Calculated properties

iron nickel silicide Fe$_5$Ni$_4$Si$_3$ in Imm2; DFT-PBEsol; net magnetization 1.01 μ_B/atom
Ce$_2$CN$_2$O$_2$ in P$\bar{3}$m1, on the lattice of Yb2CN2O2; hybrid DFT (HSE06); net magnetization 0.29 μ_B/atom
Ir2NbVO8 in Pmmm; DFT (r2SCAN) (remark: doubtful: the cell isn't fully relaxed); net magnetization 0.04 μ_B/atom
Co2NiAl in Fm-3m; LDA (VWN); net magnetization 0.54 μ_B/atom
Cd4Mn6TeS3Se6 in Pm, on the lattice of Cd4Zn6TeS3Se6; DFT-PBEsol; net magnetization 1.46 μ_B/atom
EuHgPb in P63mc; DFT (LDA); net magnetization 2.33 μ_B/atom
nickel vanadium oxide NiVO$_4$ in Imma, +2.4% biaxial strain in the (001) plane; GAM; net magnetization 0.25 μ_B/atom
MnAuZn$_6$ intermetallic in P4/mmm, spins ferromagnetic; DFT-PBEsol; net magnetization 0.36 μ_B/atom
L12 Ni$_3$In, spins ferromagnetic; DFT-PBEsol; net magnetization 0.17 μ_B/atom
CoZn$_3$ intermetallic in I4/mmm, on the lattice of CoNi3; DFT-PBEsol; net magnetization 0.00 μ_B/atom
CrFePt6 in P4/mmm, +0.8% biaxial strain in the (110) plane; DFT-PBEsol; net magnetization 0.90 μ_B/atom
PuOs$_2$Sn$_2$ intermetallic in I4/mmm; DFT (r2SCAN); net magnetization 1.12 μ_B/atom
Mg$_2$Mn$_4$Se$_4$TeS in Cm; hybrid DFT (HSE06); net magnetization 1.67 μ_B/atom
NiPt3 in P4/nmm; WC; net magnetization 0.18 μ_B/atom
Y$_4$Co$_3$Zn intermetallic in Pmm2, -1% biaxial strain in the (010) plane; DFT-PBEsol; net magnetization 0.15 μ_B/atom
Mn$_2$CoFe$_3$ intermetallic in Cmmm; DFT-PBEsol; net magnetization 0.14 μ_B/atom
MnRb₃H₆ in No. 225; DFT (r2SCAN); net magnetization 0.20 μ_B/atom
Fe$_6$PtNi intermetallic in Fm$\bar{3}$m, +2.25% biaxial strain in the (110) plane; BEEF-vdW; net magnetization 2.08 μ_B/atom
tantalum titanium oxide TaTi$_3$O$_8$ in R$\bar{3}$; hybrid DFT (HSE06); net magnetization 0.08 μ_B/atom
lanthanum nickel platinum oxide La$_2$NiPtO$_6$ in C2/m, spins parallel; hybrid DFT (HSE06); net magnetization 0.20 μ_B/atom
YCr2AlO6 in R3, R3 order with 100% unlike pairs; r2SCAN+rVV10; net magnetization 0.60 μ_B/atom
iron nitride Fe$_3$N$_2$ in I4/mmm, spins alternating (100) planes; PBEsol+SOC; net magnetization 0.00 μ_B/atom
nickel magnesium arsenide NiMgAs in F$\bar{4}$3m, on the lattice of NiZnAs; mBEEF; net magnetization 0.00 μ_B/atom
yttrium cobalt arsenide Y$_2$Co$_5$As$_2$ in P4/mmm; DFT (LDA); net magnetization 0.06 μ_B/atom